{"compound": "amorphous indium gallium zinc oxide with an atomic ratio of In:Ga:Zn = 1:1:4", "system": "In atom (bonded to 6 O; 3.89 Å from the defect) at an O vacancy holding two H (charge 0; as two H on metals; the missing O was bonded to 2 In and 2 Zn; nearest metals In at 2.0 Å, Zn at 2.1 Å, Zn at 2.2 Å, In at 2.9 Å and Ga at 3.1 Å)", "method": "DFT (r2SCAN)", "remark": "not checked against measurements; a learned potential made the glass; with the core hole its sign may differ", "In 1s BE shift (initial state only) vs. mean In BE of the defect-free film [eV]": -0.06, "initial-state ΔBE(In 1s) vs. the same atom without the defect [eV]": -0.12}
{"compound": "adsorbate-free amorphous Al2O3", "system": "one impact of a neutral 5 eV H atom, incident along the normal, on a line that passes 0.79 Å from O 0.6 Å below the top and 0.88 Å from Al 1.2 Å below the top, slab at 0 K", "method": "r2SCAN molecular dynamics", "remark": "one trajectory, not a mean; a learned potential made the glass", "max. H depth relative to the highest host atom (positive below, negative above) [Å]": 0.34, "projectile–Al distance of closest approach [Å]": 1.20, "projectile–O distance of closest approach [Å]": 0.95, "maximum Al recoil energy in the slab [eV]": 0.38, "maximum O recoil energy in the slab [eV]": 0.34}
{"compound": "GaAs", "system": "interstitial Ir atom, charge +2, spin 1/2, about Cs symmetry, nucleus: As with 4 Ga at 2.45 to 2.46 Å, 6.16 Å from the atom with the most spin, mean of 2 alike", "method": "PBEsol on HSE06 geometries", "remark": "the isotropic part lacks core polarization; in a test radical the isotropic part was over 25% off the all-electron value", "⁷⁵As isotropic hfcc [MHz]": 44.6, "axial hyperfine interaction parameter b for ⁷⁵As (where A∥ = a + 2b) [MHz]": 6.13}
{"compound": "low-cristobalite SiO2(101) (single-silanol coverage: 4.9 nm⁻²)", "system": "band of the Si-O stretch of OH bonded to Hf and Si (one mode per cell) at the reacting site after the step Hf-O-H* + SiH(NMe2)3 → Hf-O-SiH(NMe2)2* + HNMe2 (earlier: HfCl4 binds at O-H and loses Cl as HCl, then H2O replaces the grafted group's Cl with OH, releasing HCl (three times)), 1.6 nm² cell", "method": "DFT (PBEsol)", "remark": "not checked against measurements; the product may have lower forms", "integrated IR absorption intensity per cell, polarised along the surface normal [km/mol]": 46}
{"compound": "splitting of a free TaCl4(NiPr2) molecule into neutral TaCl3(NiPr2) and Cl fragments", "method": "PBE0-D3(BJ)//ωB97X-D3(BJ)", "remark": "not checked against measurements", "dissociation energy at 0 K [eV]": 3.66}
{"compound": "reaction Ti(CH3CH(CH3)O)4(g) + NH3(g) → TiN(s) + 3 CH3C(CH3)O(g) + CH3CH2CH3(g) + 3/2 H2(g) + H2O(g)", "method": "optB88-vdW//rev-vdW-DF2", "remark": "this method missed its lab check, putting depositions too far uphill", "reaction energy (electronic) [eV]": 2.88, "free energy of reaction, ΔG_r, at 200 °C and a partial pressure of 1 bar for each gas [eV]": -1.01, "free energy of reaction, ΔG_r, at 300 °C and a partial pressure of 1 bar for each gas [eV]": -1.70, "free energy of reaction, ΔG_r, at 400 °C and a partial pressure of 1 bar for each gas [eV]": -2.37}
{"compound": "amorphous In-Ga-Zn oxide (In:Ga:Zn = 4:1:1)", "system": "O atom (neighbours In at 2.03 Å (which has 5 O), In at 2.11 Å (5 O), In at 2.19 Å (4 O); 2.59 Å from the defect) at an O vacancy (charge +2; the missing O was bonded to 3 In; nearest metals In at 2.3 Å, In at 2.5 Å, In at 2.8 Å, In at 3.0 Å and In at 3.1 Å), 1 eV broadening, energy scale calibrated to ZnO's measured peak", "method": "r2SCAN with half a core hole", "remark": "such values missed their lab check; a learned potential made the glass", "oxygen K-edge XAS onset (0.25 Mb cross-section threshold) [eV]": 530.78, "E_centroid (O K-edge XAS, 528–548 eV) [eV]": 538.28, "O K-edge XANES peak energy (peak 1 of 4) [eV]": 532.9, "O K-edge absorption peak energy (2nd of 4 peaks) [eV]": 535.7, "energy position of peak 3 of 4 in the O K-edge absorption spectrum [eV]": 537.9, "location of the 4th of 4 maxima in the O K-edge absorption cross-section [eV]": 545.6}
{"compound": "zircon (ZrSiO4)", "system": "Ce-on-Si substitution", "method": "r2SCAN with HSE06 band edges", "remark": "less sure for a partly filled d or f shell; the host's gap may be too narrow; not checked against measurements", "trap level E_t − E_v (0/−1) [eV]": 4.76, "trap depth E_c − E_t (0/−1) [eV]": 1.69}
{"compound": "bare Ru(0001)", "system": "band of the bend of CH bonded to two C and two Ru (mixed with the bend of CH bonded to two C and Ru; skeletal bend at CH bonded to two C and two Ru; the lower in wavenumber of 2 such; one mode per cell) at the reacting site before the step C5H5* → C5H4* + H* (earlier: Cp is adsorbed alone), 1.0 nm² cell", "method": "r2SCAN+rVV10", "relative contribution of the named vibration to the band [%]": 46}
{"compound": "amorphous gallium-zinc oxide (1:5 Ga:Zn)", "system": "Zn atom (bonded to 4 O; 2.92 Å from the defect) at an O vacancy (charge 0; the missing O was bonded to 4 Zn; nearest metals Zn at 1.3 Å, Zn at 1.7 Å, Zn at 1.8 Å, Zn at 2.9 Å and Zn at 3.5 Å)", "method": "HSE06 on r2SCAN geometries", "remark": "such values missed their lab check; a learned potential made the glass", "zinc-67 quadrupolar coupling C_Q [MHz]": 23.9}
{"compound": "4H-SiC(000-1), with one H on each top C atom, after adsorbing 12.2 O per nm²", "system": "removal of one surface atom as Si(g), 0.98 nm² cell", "method": "RPBE//r2SCAN+rVV10", "remark": "not checked against measurements; a rebuilt layer, which a real surface needn't reach; an upper bound; on the hexagonally stacked one of this polytype's two terraces", "lowest-energy removal cost among the sites examined, any ligands taken off the surface [eV]": 11.82}
{"compound": "amorphous gallium-zinc oxide (1:1 Ga:Zn)", "system": "Ga atom (bonded to 4 O; 3.24 Å from the defect) at an O vacancy holding one H (charge +1; as H on metal; the missing O was bonded to 1 Ga and 2 Zn; nearest metals Zn at 2.0 Å, Ga at 2.1 Å, Zn at 2.3 Å, Ga at 2.9 Å and Ga at 3.2 Å)", "method": "HSE06 on r2SCAN geometries", "remark": "such values missed their lab check; a learned potential made the glass; the sign means little, as η is near 1", "⁷¹Ga quadrupolar coupling constant C_Q [MHz]": -12.4}
{"compound": "amorphous indium-gallium oxide (2:1 In:Ga)", "system": "O atom (bonded to 2 In and 1 Ga; 3.64 Å from the defect) at interstitial H (charge +1; as a hydroxyl; nearest metals Ga at 2.3 Å, In at 2.4 Å, Ga at 2.6 Å, In at 3.0 Å and In at 3.4 Å)", "method": "DFT (r2SCAN)", "remark": "such values missed their lab check; a learned potential made the glass", "¹⁷O QCC (C_Q) [MHz]": 5.30, "asymmetry η_Q of the quadrupole coupling tensor": 0.20}
{"compound": "the reaction CH3NH* → CH3* + NH* on Al/Ru-terminated RuAl(110)", "method": "optB88-vdW//rev-vdW-DF2", "remark": "not checked against measurements", "Δ_rE for separately adsorbed species [eV]": -0.51}
{"compound": "β-Ga2O3(010) hydroxylated to 5.8 terminal OH and 5.8 bridging OH per nm²", "system": "etch step *Ga + *OH + HF(g) + HF(g) → *Ga-F + HF(g) + H2O(g) (HF turning OH into H2O, with a second HF as the proton's relay), 1.37 nm² cell", "method": "r2SCAN+rVV10", "remark": "the saddle covers only a later part of the step; charges from the smooth valence density", "QTAIM charge of the reacting O atom in the transition state [e]": -1.34}
{"compound": "reaction Al(Me-amd)* → Al* + Me-amd* on Al-terminated NiAl(100)", "system": "Me-amd: N,N'-dimethylacetamidinate", "method": "optB88-vdW//rev-vdW-DF2", "remark": "this method puts whole depositions too far uphill", "Δ_rE for separately adsorbed species [eV]": -0.45}
{"compound": "aqueous conversion of [Pb(C2H3O2)(OH)(H2O)] (roughly seesaw, singlet, ligand bound by 2 carboxyl O) to [Pb(C2H3O2)(OH)] (trigonal pyramidal, singlet, ligand bound by 2 carboxyl O)", "system": "balanced by liquid water; ligand, in any protonation state: acetate", "method": "r2SCAN-D4/SMD//B3LYP-D4 with no outer waters", "remark": "not checked against measurements", "ΔG°(25 °C) [kJ mol⁻¹]": 1.2}
{"compound": "S-doped GaP (F-43m, 3.9×10²⁰ cm⁻³, 1.56% of P sites substituted)", "system": "periodic array of neutral dopants, at the undoped r2SCAN lattice, no spin-orbit coupling", "method": "TASK on r2SCAN geometries", "remark": "not checked against measurements", "L-valley offset from the conduction band edge in the undoped material [eV]": 0.232, "shift of the L-point conduction band valley relative to E_C after doping [eV]": 0.021, "conduction band energy at the Γ point with respect to the CBM in the pristine host [eV]": 0.797, "change from undoped to doped in the band-edge-referenced energy of the conduction valley at k = 0 [eV]": 0.036}
{"compound": "HfO2/SiO2/Si0.5Ge0.5(001) (channel strained to Si)", "system": "O atom (bonded to 3 Hf at 1.97 to 2.27 Å; 3.6 Å into the amorphous HfO2 from the SiO2/HfO2 interface nearest the channel's lower face) in a stack", "method": "PBEsol ΔSCF on HSE06 geometries", "remark": "atoms' shifts narrowly missed their lab check; one small model of the interface; the alloy is an ordered stand-in; a final state kept from drawing electrons into an empty level; includes this model's interface dipole", "O 1s binding energy minus its mean inside the amorphous SiO2 on the top side of the channel [eV]": -1.34, "initial-state component of the O 1s binding-energy shift, referenced to the average peak position inside the a-SiO2 on the channel's top surface [eV]": 0.00, "screening contribution to the O 1s binding-energy shift, referenced to the average inside the amorphous SiO2 on top of the channel [eV]": -1.34}
{"compound": "Y-doped tetragonal (P42/nmc) HfO2 with Y on 12.5% of cation sites and compensating vacancies on 3.12% of O sites", "system": "clamped to the polar phase's (001) plane at -2% biaxial strain, in its own lowest orientation, one quasi-random Hf28Y4O62 cell", "method": "DFT (PBEsol)", "remark": "the same calculation in r2SCAN+rVV10 missed its lab check; the tetragonal cell is distorted, and is tetragonal only on average", "tr(ε^S)/3 (static, relative)": 30.3, "static dielectric constant ε_33 along the film normal (fixed strain, 4-fold axis along the normal)": 26.6, "lowest eigenvalue of the clamped static dielectric tensor": 26.1, "intermediate principal low-frequency dielectric constant at constant strain, ionic plus electronic": 28.7, "highest principal component of the static clamped-strain permittivity": 36.0}
{"compound": "wurtzite-type AlN with calcium substituted on 16.7% and silicon on 16.7% of the cation sites", "system": "(0001) film at +1% biaxial strain, one quasi-random Al32Ca8Si8N48 cell, lowest unconstrained path found for polarization reversal in 48 formula units", "method": "DFT-LDA", "remark": "not checked against measurements", "polarization reversal barrier [meV per formula unit]": 63.6}
{"compound": "an extra O atom in amorphous W50Si20N30", "system": "in one cell, at the most stable site, with nearby atoms W 2.04, W 2.05, W 2.07, W 2.18 Å away, without zero-point energy", "method": "DFT (r2SCAN)", "remark": "not checked against measurements; a learned potential made the glass", "E_sol (most stable site, per atom, vs. triplet O2 gas) [eV]": -3.55}
{"compound": "C2H4 adsorbed on Al/Cu-terminated θ-CuAl2(101)", "method": "optB88-vdW//rev-vdW-DF2", "remark": "the same calculation in rev-vdW-DF2 missed its lab check", "adsorbate binding energy (negative = attractive) [eV]": -0.55, "formation energy w.r.t. CH4(g) + H2(g) [eV]": 1.76}
{"compound": "clean Ir(111)", "system": "band of the bend of IrH bonded to 9 Ir (the higher in wavenumber of 2 such; one mode per cell) at the reacting site after the step H2O → OH* + H* (H2O dissociates at a bond to H), 1.0 nm² cell", "method": "r2SCAN+rVV10", "remark": "such values missed their lab check in r2SCAN+rVV10; the product may have lower forms", "harmonic wavenumber [cm^-1]": 550, "harmonic frequency of the deuterated isotopologue (D replacing H) [cm^-1]": 389}